Simulation summary

compound & symmetry & measured & functional & E$_{form}$ [eV per atom] \\
\hline
La$_{4}$N$_{3}$ & No. 166 & - & r²SCAN+D4 & -1.39 \\
EuBN & No. 63 & - & r²SCAN & -1.08 \\
cadmium pyrotantalate & No. 12 & - & r²SCAN & -2.43 \\
InAgTeSe & No. 9 & - & r²SCAN+rVV10 & -0.41 \\
RbIr2Sb2 & I4/mmm & - & r²SCAN & -0.37 \\
Ti6Si2O & P-62m & - & r²SCAN & -0.90 \\
U8PtSb8Te7 & I4mm & - & r²SCAN+rVV10 & -0.84 \\
CsCl-type cobalt monosilicide & No. 221 & CoSi (FeSi type, P213): formation enthalpy = -24 kcal/mol, or -0.52 eV/atom & r²SCAN & -0.33 \\
AlSiCN & No. 156 & - & HSE06 & -0.39 \\
Cu2HgSiSe4 & Pmn21 & - & HSE06 & -0.42 \\
Sc3C2 & R-3m & - & r²SCAN+rVV10 & -0.59 \\
AlZr$_{2}$N MAX phase & - & - & GGA-PBEsol & -1.20 \\
lithium diselenide & No. 2 & - & r²SCAN & -1.02 \\
TiHg$_{7}$Ag$_{16}$Si$_{8}$O$_{32}$ & No. 1 & - & r²SCAN & -1.36 \\
CdMg$_{2}$Te$_{3}$ & No. 9 & - & r²SCAN+rVV10 & -0.86 \\
Pd$_{48}$GeP$_{15}$ & No. 8 & - & r²SCAN & -0.50 \\